HSE06 on r2SCAN geometries gives an O atom (bonded to 2 Ga and 1 Zn; 3.32 Å from the defect) at an O vacancy holding one H (charge -1; as H on metal; the missing O was bonded to 2 In and 1 Ga; nearest metals In at 1.9 Å, In at 2.5 Å, Ga at 3.1 Å, Ga at 3.7 Å and Ga at 3.8 Å) in amorphous InGaZnO4 (remark: such values missed their lab check; a learned potential made the glass; it may ionize in a larger cell; metals trap two of the electrons, and in HSE06 such forms are almost never as stable as charge +1; the sign means little, as η is near 1) a ¹⁷O quadrupolar coupling constant C_Q of 5.18 MHz.